Computed values

| Compound | System | Theory | Remark | Soft-mode frequency along the a axis [1/cm] | Frequency of the b-polarised soft phonon [1/cm] | Wavenumber of the soft transverse optical phonon polarised along c [1/cm] | Soft-mode fraction of the ionic dielectric constant along a | Fractional soft-mode contribution to ε_ion along b | Soft-mode fraction of the ionic dielectric constant along c |
|---|---|---|---|---|---|---|---|---|---|
| (Ga, Ta) co-doped CaTiO3 perovskite (1 Ga and 1 Ta on Ti sites per 8 f.u.) | most favorable arrangement found, cell and ions relaxed, space group P1, referred to pseudo-cubic axes a ≤ b ≤ c | r2SCAN+rVV10 | this method missed its lab check; the cell is polar, so this may be a frozen ferroelectric's response | 90 | 58 | 121 | 0.25 | 0.75 | 0.17 |
| perovskite SrTiO3 with 1 Bi for Sr and 1 Na for Sr in 8 formula units | lowest arrangement found, stress-free, space group Pmm2, pseudocubic axes a ≤ b ≤ c | DFT (LDA) | the same calculation in r2SCAN+rVV10 missed its lab check; functionals give different space groups; the cell is polar, so this may be a frozen ferroelectric's response; omits the quantum motion that keeps real SrTiO3 non-polar | 39 | 51 | 61 | 0.62 | 0.46 | 0.22 |
| Ruddlesden-Popper-type Sr5Ti4O13 with calcium substituting for 4 of the strontium atoms in 2 formula units | lowest-energy arrangement found, stress-free, space group C2221, axes of the ideal Ruddlesden-Popper cell with a ≤ b | DFT (LDA) | the same calculation in r2SCAN+rVV10 missed its lab check | 110 | 110 | 179 | 0.14 | 0.14 | 0.11 |
| a (111) superlattice of perovskite BaTiO3 and BaSnO3 | 3 and 1 cation planes in turn, stress-free, space group R-3m, pseudocubic axes a ≤ b ≤ c | DFT (LDA) | the same calculation in r2SCAN+rVV10 missed its lab check; functionals disagree on whether it's polar | 44 | 44 | 44 | 0.93 | 0.93 | 0.93 |
| perovskite SrHfO3 supercell of 8 formula units with 2 Hf replaced by In and 1 O removed | most stable of the arrangements considered, mechanically free, symmetry Pm, pseudocubic a, b, c from shortest to longest | r2SCAN+rVV10 | this method missed its lab check | 129 | 222 | 222 | 0.12 | 0.13 | 0.10 |
| lead- and fluorine-doped TiO2 anatase (1 Pb in place of titanium and 2 F in place of oxygen in 16 formula units) | energetically most favorable arrangement found, stress-free (P-4m2), referred to the ideal anatase cell with a ≤ b | DFT-PBEsol | the same calculation in r2SCAN+rVV10 missed its lab check | 231 | 231 | 296 | 0.29 | 0.29 | 0.42 |
| rutile-based superlattice of TiO2 and SnO2 layered parallel to the (101) plane | cation planes per layer: 3/1, stress: zero, SG Pc, axes: ideal rutile | r2SCAN+rVV10 | this method missed its lab check; the rutile cell can't hold a distortion that may lower it; functionals disagree on whether it's polar; undoped rutile TiO2 comes out much too soft | 23 | 76 | 23 | 0.88 | 0.22 | 0.86 |
| Ruddlesden-Popper Sr5Ti4O13 with 1 Al_Ti + 1 Nb_Ti in a supercell of 2 formula units | lowest-energy arrangement found, stress-free, space group C2, axes of the ideal Ruddlesden-Popper cell with a ≤ b | DFT-PBEsol | the same calculation in r2SCAN+rVV10 missed its lab check | 44 | 56 | 164 | 0.14 | 0.17 | 0.26 |